Computed values

TiZrGe (P4/nmm, tetragonal); PET-OMat-S (machine-learned potential); mean atomic volume 18.2 Å³/atom
GaIrTiSc (P4mm, tetragonal); DFT (PBEsol); calculated band gap 0.00 eV